formula & functional & E$_{form}$ [eV/atom] \\
\hline
L12 ScPd$_{3}$ & PET-OMat-S (machine-learned potential) & -0.85 \\